Calculations on the reaction P=O + HF → P(F)-OH of one molecule with one P=O bond in phosphosilicate glass (PSG) with P:Si = 1:8 (Si32P4O74 model) (at one 1.45 Å bond picked as typical, with the attacked P bonded to O at 1.45, O at 1.55, O at 1.55 and O at 1.59 Å, and the double bond's O to 1 P, with the molecule beside it, before it reacts) with r²SCAN+rVV10 (remark: the glass is a bond-switching model) yield a distance from the attacked P to the double bond's O of 1.45 Å, a distance from the attacked P to the molecule's F of 3.58 Å, a distance from the molecule's F to the transferred H of 0.97 Å and a distance from the double bond's O to the transferred H of 4.45 Å.